{"formula": "Hf4N3", "sg": "C2/m", "xc": "r2SCAN", "average distance from the Hf site to the atoms in its nearest-neighbour shell [angstrom]": 2.251}